At the r²SCAN level, OSc3Y (P2_1/c, monoclinic) shows a largest local moment of 0.19 μ_B, a saturation magnetic polarisation J_s of 0.00 T, a magnitude of the spin polarization at the Fermi level of 0.00 % and an energy advantage of parallel spin alignment over the best alternative arrangement of -7 meV per magnetic atom.

According to r²SCAN, MgO4V3 (I4/mmm, tetragonal) has a largest local moment of 2.11 μ_B, a saturation magnetic polarisation J_s of 0.00 T and an energy advantage of parallel spin alignment over the best alternative arrangement of -357 meV per magnetic atom.